DFT-r2SCAN predicts that LaGa2Si2 [P-3m1] has a ΔHf of -0.40 eV per atom. DFT-PBEsol predicts that VRh [P4/mmm] has a ΔHf of -0.38 eV per atom. DFT (LDA) gives palmierite-type Ba3Nb2O8 (remark: doubtful: it includes the strain energy of another functional's geometry) a ΔHf of -3.31 eV per atom. DFT-PBEsol predicts that Ni6Cu5Al [Immm] has a ΔHf of -0.11 eV per atom.